According to r2SCAN with a full core hole, an O atom (neighbours Zn at 1.94 Å (which has 4 O), Ga at 1.99 Å (4 O), In at 2.10 Å (4 O), Zn at 2.11 Å (5 O); 2.41 Å from the defect) at an O vacancy (charge +2; the missing O was bonded to 1 In, 1 Ga and 1 Zn; nearest metals Zn at 2.5 Å, In at 2.8 Å, Ga at 2.9 Å, Ga at 3.2 Å and Zn at 3.3 Å) in amorphous indium gallium zinc oxide with an atomic ratio of In:Ga:Zn = 1:2:1 (1 eV smearing, energy calibration from the experimental ZnO peak position) (remark: not checked against measurements; a learned potential made the glass) has an O K-edge absorption intensity at the top of peak 1 of 2 (as a cross section) of 1.47 Mb and an absolute height of the 2nd of 2 peaks in the oxygen K-edge absorption spectrum of 0.65 Mb.

According to HSE06 ΔSCF on r2SCAN+rVV10 geometries, a Sn atom (in C4H13N2OSn; bonded to 2 N and O, and to 3 O of the surface) of the adsorbed product of the step O-Sn(NMe2)3* + H2O → O-Sn(NMe2)2(OH)* + HNMe2 (earlier: Sn(NMe2)4 binds at O-H and loses NMe2 as HNMe2) on OH-covered β-Ga₂O₃(010) (terminal hydroxyl density 5.8 nm⁻², bridging hydroxyl density 5.8 nm⁻²) (surface coverage 0.73 nm⁻²) (remark: not checked against measurements; the product may have lower forms) has a Sn 3d5/2 XPS shift relative to Sn bonded to 4 N in tetrakis(dimethylamido)tin vapor of 0.27 eV.

According to HSE06, beryllium on a lattice site in Si (charge -1, spin 1/2, about Cs symmetry, nucleus: Si with 1 Be at 2.33 Å and 3 Si at 2.35 to 2.36 Å, with the most spin) (remark: probably depends on the cell's size) has a site spin magnetisation (Voronoi-cell integration) of 0.193 electrons, a net s-electron spin within the atom's projector augmented-wave sphere of 0.012 electrons, a l = 1 component of the spin population in the atom's PAW sphere of 0.085 electrons and an atomic d spin population ρd (PAW sphere) of 0.002 electrons.

At the level of a collision-limit estimate on PBE0-D3(BJ), the gas-phase reaction Mn(CF3)(CO)5 → Mn(CF3)(CO)4 + CO (remark: not checked against measurements) shows a log10 of the upper-bound first-order rate constant (s⁻¹) in the high-pressure limit at 200 °C of 1.3, a log10 of the upper-bound first-order rate constant (s⁻¹) in the high-pressure limit at 300 °C of 4.3 and a log10 of the upper-bound first-order rate constant (s⁻¹) in the high-pressure limit at 400 °C of 6.4.

According to r2SCAN, an O atom (bonded to 3 In; to 4 In without the defect; 3.61 Å from the defect) at an O vacancy with one H 2.0 Å away (charge -1; as H on metal; the missing O was bonded to 3 In; the metals nearest to the vacant site are In at 1.7 Å, In at 1.7 Å, In at 2.2 Å, Ga at 3.6 Å and Ga at 3.6 Å) in amorphous indium gallium zinc oxide with an atomic ratio of In:Ga:Zn = 3:1:2 (remark: such values missed their lab check; a learned potential made the glass; metals trap two of the electrons, and in HSE06 such forms are almost never as stable as charge +1) has a ¹⁷O NMR quadrupolar coupling parameter C_Q of 3.22 MHz and an EFG tensor asymmetry of 0.83.

At the one-shot HSE06 on r2SCAN+rVV10 orbitals and geometries level, a free-standing (101) film of 6 cation layers cut from tetragonal (P42/nmc) ZrO2 (indexed on a 3.6 × 3.6 × 5.2 Å cell, with 2 H2O taken up on each face, doped with 2 N for O and 1 O vacancy per 45 Å² cell, dopants in the middle layers) (remark: not checked against measurements; sensitive to the arrangement of H; the k-mesh can miss a band edge) shows an IP (surface with the higher vacuum level) of 7.04 eV, an ionization energy of the surface with the lower vacuum level of 6.87 eV, an electron affinity Eea of the termination with the higher vacuum energy of 1.89 eV, an electron affinity relative to the lower of the film's two vacuum levels of 1.72 eV and a calculated band gap Eg (counting any surface states) of 5.15 eV.

According to rev-vdW-DF2, outward hopping of Cl at the Al termination of Al₃Ti(110) (Cl coverage 1.4 nm⁻², outward, lowest-energy site at 2.15–5 Å depth → lowest-energy surface site) (remark: not checked against measurements; metastable, as a structure with a displaced host atom lies over 1 eV lower; the saddle leads to a state with a displaced host atom; not the effective barrier, as the route passes a lower minimum that would trap the atom) has an ETS − EIS without zero-point energy of 0.03 eV.

According to r2SCAN+rVV10, calcium- and tin-codoped wurtzite AlN, with 25% and 25% of cation sites occupied, respectively (zero stress, one Al₂₄Ca₁₂Sn₁₂N₄₈ SQS supercell, best unconstrained minimum-energy path found for switching 48 f.u.) (remark: not checked against measurements) has a ferroelectric switching barrier of 58.6 meV per formula unit.

According to LAK on r2SCAN geometries, an O atom (bonded to 1 In, 1 Ga and 1 Zn; 4.00 Å from the defect) at interstitial H (charge +1; as a hydroxyl; nearest metals Ga at 2.4 Å, Ga at 2.6 Å, In at 2.7 Å, Ga at 2.8 Å and Ga at 3.0 Å) in amorphous In-Ga-Zn oxide (In:Ga:Zn = 2:3:1) (remark: such values missed their lab check; a learned potential made the glass) has a ¹⁷O NMR quadrupolar coupling parameter C_Q of 4.18 MHz.

At the r2SCAN+rVV10//rev-vdW-DF2 level, MoI₄ on Mo(110) with 5.3 preadsorbed I atoms per nm² (1.12 nm² surface supercell) (remark: the same calculation in rev-vdW-DF2 missed its lab check on clean surfaces; an adsorbed state may be short-lived) shows a ΔE_ads (negative for stable adsorption) of -0.69 eV.

At the PBEsol on HSE06 geometries level, a molybdenum substitutional on gallium in GaN (charge +1, spin 1, about C3v symmetry, nucleus: N with 3 Ga at 1.98 Å and 1 Mo at 2.02 Å, 2.02 Å from the atom with the most spin) shows an isotropic part of the nitrogen-14 hyperfine tensor of -2.37 MHz, a dipolar hyperfine coupling T of ¹⁴N (A∥ = A_iso + 2T) of -0.96 MHz, a ¹⁴N NQCC of -0.31 MHz and a site spin magnetisation (Voronoi-cell integration) of 0.084 electrons.

At the rev-vdW-DF2 level, an ordered monolayer of the sulfonic acid C6H6O3S (R-SO3H → RSO3* + ½ H2, R = phenyl) on bare (100) surface of TiN (grafting density 4.48 molecules/nm², 2 per simulation cell) shows a mean number of adsorbate–substrate bonds of 2 per molecule and an average length of the bonds between the molecule's oxygen and surface titanium of 2.08 Å.

At the HSE06 ΔSCF on r2SCAN+rVV10 geometries level, a C atom (in C8H19N2Ta; bonded to N and 3 C) of the adsorbed product of the step O-H* + O-Ta(NtBu)(NEt2)2* → (O)2Ta(NtBu)(NEt2)* + HNEt2 (earlier: Ta(NtBu)(NEt2)3 binds at O-H and loses NEt2 as HNEt2) on amorphous InGaZnO₄ with a surface OH density of 6.9 nm⁻² (surface coverage 0.86 nm⁻²) (remark: not checked against measurements; one small patch, and a learned potential made the glass; the surface is metastable, as it has a lower form; the product may have lower forms) shows a core-level C 1s binding-energy shift (relative to C bonded to N and 3 C in gaseous Ta(NtBu)(NEt2)3) of -0.74 eV.

At the r2SCAN+rVV10 on r2SCAN geometries level, an interstitial Co atom in organosilicate glass (SiCOH) with 25% CH₂ bridges (charge q = 0, average of all cells) (remark: not checked against measurements; the glass is a bond-switching model; an electronic state is unsure) shows a barrier for 10 Å migration out of its deepest site of 1.94 eV.

At the r2SCAN+rVV10 level, zinc blende AlN co-doped with 8.33% In and 8.33% Gd on the cation sites (stress-free, Al₄₀In₄Gd₄N₄₈ SQS supercell, one configuration) (remark: the same calculation in HSE06 missed its lab check; 4f levels left out) shows a calculated band gap Eg (counting any defect levels) of 3.34 eV.

According to r2SCAN+rVV10, a bilayer of ZrSSe (S-Zr-Se from the bottom) in AbC CaB stacking (registry given bottom first, anions in caps) (remark: not checked against measurements) has a bilayer energy minus that of the AbC AbC stacking sequence of 78.66 meV per unit cell, a d_int (distance between the layers' facing atomic planes) of 3.634 Å and an electrostatic potential step Δφ across the slab (vacuum above minus below) of -147.2 mV.

According to DD-r2SCAN, Be on C's site next to Sn on C's site in C [Fd-3m] (in its lowest form at each charge) has a charge-state -1 relaxation volume, Fermi level pinned to the valence band edge of 18.0 Å³, a V_rel (q = -1, EF = CBM) of 17.2 Å³, a biaxial strain coefficient of the formation energy ((001) plane, tensile strain positive) in charge state -1, Fermi energy at the valence-band maximum of -942 meV/%, a strain derivative of the defect formation energy for uniaxial stress along [110] (tensile strain positive), charge state -1, EF at the VBM, minimum over defect orientations of -535 meV/% and a max ∂E_form/∂ε for [110] uniaxial stress, tension positive, maximum taken over orientations, charge state q = -1, εF = VBM of -397 meV/%.

At the HSE06 level, a complex of a vacant oxygen site and hydrogen in an interstitial position in m-HfO₂ (O sublattice position coordinated by 3 Hf atoms, mean separation 2.08 Å, total spin magnetization 1 μB (charge state 0), 0 μB (charge state -1), metastable state of the -1 defect) (remark: one charge is never the lowest (negative U); one vibration describes it poorly; the host also self-traps holes; such values missed their lab check) shows an emission FWHM at 0 K for hole capture in charge state -1 of 0.46 eV.

At the HSE06-D3(BJ)//r2SCAN+rVV10 level, the reaction H2(g) + CH3* → H* + CH4(g) (exchange with a surface group; the molecule's H atom bonds to the surface group's C atom, and the rest of the molecule stays on the surface) at a surface Ga atom on otherwise clean GaAs(111)A-2×2 (neighbouring As atom carrying H, lateral cell area 1.66 nm²) (remark: not checked against measurements) shows an adsorption energy prior to reaction, negative for binding of -0.08 eV, a reaction energy from separated reactants to separated products of -0.34 eV, a ΔE_rxn from the separated reactants to the adsorbed products, prior to desorption of -0.52 eV and a product desorption energy of 0.18 eV.

At the binary-encounter-Bethe (BEB) theory on Hartree-Fock orbitals with an ωB97M-V threshold level, gaseous InMe(NiPr2) (name: (diisopropylamido)(methyl)indium) (remark: this method missed its lab check) shows a peak value of the total electron ionisation cross-section Q_ion of 25.3 Å².

According to RPBE on r2SCAN geometries, Ru migration by the vacancy mechanism in Ni2Al3 [P-3m1] (on Ni's site, paired with a vacancy of Ni) (remark: not checked against measurements; the whole cell distorts, so it may depend on the cell's size; activation energies built on it missed their lab check) has a migration energy in the (001) plane of 2.47 eV, an upper limit on the migration energy for diffusion in all three dimensions of 2.56 eV and a maximum saddle-point energy of the dopant-moving jumps, with the lowest dopant–vacancy pair as zero of 2.47 eV.

At the r2SCAN+rVV10 level, an N atom (in C2H6N; bonded to 2 C, and to Si of the surface) of reacted Sn(NMe2)4 (split into C6H18N3Sn (on Ni and Si) and C2H6N (on Si)) on pristine (010) facet of Pnma NiSi (smallest lattice constant b) (surface coverage 0.44 nm⁻²) (remark: the thin slab distorts; the surface is metastable, as it has a lower form; other products may be lower) shows a smallest bonded N–C distance of 1.45 Å, a longest N–C bond of 1.47 Å, a bond length between adsorbate N and surface Si of 1.78 Å and a vertical position with respect to the top non-H surface atom prior to adsorption of 2.0 Å.

At the HSE06 level, an iridium substitutional on indium in ordered In₀.₅Al₀.₅P [P4̄m2] shows a zero-phonon line (ZPL) for hole capture at q = -1 of 1.34 eV, a structural relaxation energy after a defect of charge -1 captures a hole of 0.18 eV, an average phonon energy for hole capture in charge state -1 of 36 meV, a lower-bound estimate of the Huang–Rhys parameter S for hole trapping in charge state -1 of 5.1, a classical energy barrier for hole capture by multiphonon emission at charge -1 of 1.80 eV and an emission peak energy for radiative hole capture in charge state -1 of 1.15 eV.

According to optB88-vdW//rev-vdW-DF2, the reaction Rh(cod)(Cp)* → Rh(cyclo[CH2CH2CHCHCH2CHCHCH])(Cp)* + H* on Rh(211) precovered with 7.9 O per nm² (1.78 nm² cell, cod: 1,5-cyclooctadiene) (remark: the same calculation in rev-vdW-DF2 missed its lab check on clean surfaces' barriers; the surface itself rearranges; the layer rearranges into a higher form than its reference, and a lower one may exist; an adsorbate's ring lies on the surface, and has nearly left its metal; the barrier may be too high, as the path starts above the reactants' lowest state) has an intrinsic activation energy of the surface step, from the adsorbed reactant of 1.01 eV.

At the LAK + Landauer transport level, Sn substituting for Al at the Σ3 (111)[1-10] symmetric tilt grain boundary in CsCl-type NiAl (3.52 solute atoms per nm²) (remark: the same calculation in r2SCAN missed its lab check on pure metals' clean boundaries; may not be converged) shows an increase in resistance-area product over the clean boundary of -0.002 fΩ m², an area-specific resistance of 0.716 fΩ m², a mean probability of electron backscattering at the interface of 43.6 % and a specific Landauer conductance (per unit area) of 0.6086 ×10¹⁵ S/m².

At the rev-vdW-DF2 level, the band of the O-H stretch of OH bonded to three Zn (3 modes per cell) at the reacting site before the step O-H* + HfCl4 → O-HfCl3* + HCl on hydroxylated wurtzite ZnO(0001) surface at a bridging OH coverage of 5.6 nm⁻² (1.1 nm² supercell) (remark: such values missed their lab check in r2SCAN+rVV10; the slab has an unscreened polarization field) shows an intensity-weighted mean harmonic frequency of 3668 cm^-1.

According to RPBE on r2SCAN+rVV10 geometries, a zero-bias junction of FE ZrO₂(001) (Pca2_1) with N-terminated MoN(0001) on both sides (8-cation-layer monodomain film, abrupt interfaces, NiAs-type MoN electrodes strained to match, cubic fluorite as the polarization reference) (remark: the same calculation in r2SCAN+rVV10 missed its lab check; the electrode is strained by up to 7.6%; an electrode reconstructed; includes any change in the interface's bonding) has a Φn(P away from electrode) − Φn(P toward electrode) of -1.67 eV.

At the r2SCAN + defect scattering theory level, a complex of nitrogen in an interstitial position and a vacant aluminum site in Pd₂Al₃ [P3̄m1] (vacant Al 1a site) (remark: not checked against measurements; only metastable, as the same atoms are lower as a pair) shows a Δρ0,avg/c in the dilute limit of 41.1 μΩ cm per at.%, a specific residual resistivity along the a axis (dilute limit) of 33.3 μΩ cm per at.% and a residual resistivity increase per at.% of defects along [001], dilute limit of 56.8 μΩ cm per at.%.

According to PBEsol, the band of the rock of CH2 bonded to C and Si (mixed with the antisymmetric Si-O stretch of O bonded to C and Si; one mode per cell) at the reacting site after the step O-H* + Si(nPr)(OMe)3 → O-Si(nPr)(OMe)2* + MeOH on α-cristobalite SiO2(101) with 4.9 single silanols per nm² (1.6 nm² cell) (remark: not checked against measurements; the product may have lower forms; less sure, as it couples to atoms that were held) has an out-of-plane IR intensity per cell of 0.3 km/mol.

At the B3LYP-D4/C-PCM level, the third intermediate in the aqueous oxidation of the Si-Si bond of SiF3-SiF3 (a cluster model of silicon) by H2O2 (3 further explicit waters, etchant at 1 mol/L, multistep oxidation; at this point: adduct) shows a r(Si–Si_leaving) of 2.339 Å, a new Si–O bond length of 1.673 Å and an entering group–reaction centre–leaving group bond angle of 123 deg.

According to HSE06, a complex of an aluminum substitutional on silicon and hydrogen in an interstitial position in zircon-type ZrSiO₄ (charge -1, spin 1/2, about C1 symmetry, nucleus: Si with 4 O at 1.62 to 1.63 Å, 2.98 Å from the atom with the most spin) (remark: this charge is never the stable one; the isotropic part lacks core polarization) has a ²⁹Si Fermi contact term of -1.18 MHz and a ²⁹Si dipolar hyperfine coupling T (A∥ = a_iso + 2T) of -0.43 MHz.

At the rev-vdW-DF2 level, O in a subsurface interstitial site of stepped Ir(211) (least tightly bound of 11 adsorbed O per cell (15.1 per nm²), incorporated at its most favorable site 2.15 to 4.3 Å into the slab, with the others kept on the surface) shows an O height above the topmost atoms of the clean surface of -3.57 Å, a nearest-neighbor O–Ir distance of 1.97 Å, a distance from O to its nearest O neighbor in the adlayer of 4.45 Å and a q_Bader(O) of -0.84 e.